Simulation summary

Cd4S2SeTe (Cm), (010) slab, 10.7 Å film by PBEsol -> E_vac − E_CBM 4.25 eV